Calculated properties

crystal & symmetry & theory & static dielectric constant \\
\hline
Li$_{2}$AgSb (lithium silver antimonide) & F$\bar{4}$3m & r2SCAN meta-GGA & 28 \\